PbCl2-type calcium fluoride; DFT-LDA (remark: doubtful: it includes the strain energy of another functional's geometry); heat of formation: -4.16 eV/atom [lab value: CaF2 (Fm-3m): formation enthalpy = -290.3 kcal/mol]